According to DFT (PBEsol), orthorhombic Al2ScYN4 (Cmmm, orthorhombic) (remark: doubtful: the cell and its end members may not have kept one structure) has an alloy formation enthalpy from the Cmmm parent compounds YSc3N4 and YAl3N4 of 158.4 meV atom⁻¹.